{"formula": "RuWO5 (ruthenium tungsten oxide)", "sg": "Pnna, #52", "xc": "r2SCAN+rVV10", "density [g/cm³]": 7.88, "energy above competing phases [meV/atom]": 110, "cohesive energy [eV/atom]": 5.94}
{"formula": "népouite (nickel silicate hydroxide)", "sg": "P31m, #157", "xc": "r2SCAN+U", "density [g/cm³]": 3.57, "energy above competing phases [meV/atom]": -13}
{"formula": "Cu2ScGaS4 (copper scandium gallium sulfide)", "sg": "I-4, #82", "xc": "r²SCAN", "density [g/cm³]": 3.89, "energy above competing phases [meV/atom]": 85, "cohesive energy [eV/atom]": 4.33}
{"formula": "Cu-Zn compound Cu2Zn", "sg": "Fm-3m, #225", "xc": "r²SCAN", "density [g/cm³]": 8.80, "energy above competing phases [meV/atom]": 11, "cohesive energy [eV/atom]": 3.16, "states at Fermi level [per eV per atom]": 0.23}
{"formula": "PtAu2CrO6 (platinum gold chromium oxide)", "sg": "Cmcm, #63", "xc": "r2SCAN+U", "density [g/cm³]": 7.62, "energy above competing phases [meV/atom]": 136, "states at Fermi level [per eV per atom]": 0.14}
{"formula": "Hg2GeBi4", "sg": "I4/mmm, #139", "xc": "r2SCAN+rVV10", "density [g/cm³]": 10.62, "energy above competing phases [meV/atom]": 194, "cohesive energy [eV/atom]": 2.05, "states at Fermi level [per eV per atom]": 0.47}
{"formula": "Ta2SbO7", "sg": "Cc, #9", "xc": "r2SCAN+rVV10", "density [g/cm³]": 8.09, "energy above competing phases [meV/atom]": 14, "cohesive energy [eV/atom]": 6.59}
{"formula": "BaAgZnO3 (barium silver zinc oxide)", "sg": "P21/c, #14", "xc": "r²SCAN", "density [g/cm³]": 6.12, "energy above competing phases [meV/atom]": 115, "cohesive energy [eV/atom]": 3.99}
{"formula": "LiMn4O8 (lithium manganese oxide)", "sg": "Cm, #8", "xc": "r2SCAN+U", "density [g/cm³]": 4.31, "energy above competing phases [meV/atom]": 40}
{"formula": "TiNbNi2", "sg": "P-3m1", "xc": "r²SCAN", "density [g/cm³]": 7.86, "energy above competing phases [meV/atom]": 39, "cohesive energy [eV/atom]": 5.40, "states at Fermi level [per eV per atom]": 0.89}
{"formula": "AlSnTaO6 (aluminum tin tantalum oxide)", "sg": "P21212, #18", "xc": "r2SCAN+rVV10", "density [g/cm³]": 7.37, "energy above competing phases [meV/atom]": 35, "cohesive energy [eV/atom]": 6.42}
{"formula": "Ti-Mn-Rh compound TiMn2Rh", "sg": "P4/mmm, #123", "xc": "r²SCAN", "density [g/cm³]": 7.49, "energy above competing phases [meV/atom]": 41, "cohesive energy [eV/atom]": 4.56, "states at Fermi level [per eV per atom]": 0.59}
{"formula": "NbV2O6 (niobium vanadium oxide)", "sg": "C2/m, #12", "xc": "r2SCAN+U", "density [g/cm³]": 4.36, "energy above competing phases [meV/atom]": 12, "states at Fermi level [per eV per atom]": 0.28}
{"formula": "PbY2ZrO6 (lead yttrium zirconium oxide)", "sg": "R3, #146", "xc": "r²SCAN", "density [g/cm³]": 6.50, "cohesive energy [eV/atom]": 6.63}
{"formula": "KNaTiF6 (potassium sodium titanium fluoride)", "sg": "P4/nmm, #129", "xc": "r²SCAN", "density [g/cm³]": 2.62, "energy above competing phases [meV/atom]": 0, "cohesive energy [eV/atom]": 4.82}
{"formula": "Au5Ge2As3", "sg": "P-1, #2", "case": "treated as non-magnetic", "xc": "r2SCAN+rVV10", "density [g/cm³]": 10.93, "cohesive energy [eV/atom]": 3.68, "states at Fermi level [per eV per atom]": 0.167}
{"formula": "niobium-germanium", "sg": "P42/n, #86", "case": "treated as non-magnetic", "experiment": "Nb3Ge (β-W type, Pm-3n): density = 8.47 g/cm³ (X-ray density)", "xc": "r²SCAN", "density [g/cm³]": 8.34, "cohesive energy [eV/atom]": 6.17, "states at Fermi level [per eV per atom]": 0.602}
{"formula": "LaSbTe3", "sg": "R3m, #160", "xc": "r2SCAN+rVV10", "density [g/cm³]": 5.97, "energy above competing phases [meV/atom]": 130, "cohesive energy [eV/atom]": 3.81}
{"formula": "Ba2MoSnAs4 (barium molybdenum tin arsenide)", "sg": "P1, #1", "xc": "r²SCAN", "density [g/cm³]": 5.84, "energy above competing phases [meV/atom]": 129, "cohesive energy [eV/atom]": 3.76, "states at Fermi level [per eV per atom]": 0.42}
{"formula": "rhombohedral perovskite LaCuO3", "xc": "r²SCAN", "density [g/cm³]": 7.24, "cohesive energy [eV/atom]": 5.54}
{"formula": "Ti3CTe", "sg": "C2/m, #12", "xc": "r2SCAN+rVV10", "density [g/cm³]": 6.17, "energy above competing phases [meV/atom]": 152, "cohesive energy [eV/atom]": 5.66, "states at Fermi level [per eV per atom]": 0.49}
{"formula": "Y3RuSb4 (yttrium ruthenium antimonide)", "sg": "R-3m, #166", "xc": "r2SCAN+rVV10", "density [g/cm³]": 6.75, "energy above competing phases [meV/atom]": 147, "cohesive energy [eV/atom]": 4.83, "states at Fermi level [per eV per atom]": 0.42}
{"formula": "Al2RhSe5 (aluminum rhodium selenide)", "sg": "Pbam, #55", "xc": "r2SCAN+rVV10", "density [g/cm³]": 5.00, "energy above competing phases [meV/atom]": 97, "cohesive energy [eV/atom]": 4.07}
{"formula": "Nb-Mn compound NbMn2", "sg": "I4/mmm, #139", "case": "treated as non-magnetic", "xc": "r2SCAN+rVV10", "density [g/cm³]": 8.64, "cohesive energy [eV/atom]": 4.29, "states at Fermi level [per eV per atom]": 0.867}